First-principles data

Task: estimate the LDA result for MgSiPAs (I212121, orthorhombic).
Answer: calculated direct band gap 1.302 eV

Task: estimate the SOGGA result for IrSb3 (Im-3).
Answer: calculated direct band gap 0.264 eV

Task: estimate the PBEsol result for TiSi3C4 (R3m).
Answer: elastic stiffness c13 84.06 GPa, elastic stiffness c33 454.4 GPa, elastic stiffness c44 31.90 GPa and Voigt-Reuss-Hill Poisson ratio ν_VRH 0.318

Q: What does PET-MAD-S 1.6 (machine-learned potential) give for TaNbAu (P4/nmm)?
A: The lowest optical-branch frequency at the BZ center (negative for an imaginary mode) is 72.07 cm^-1.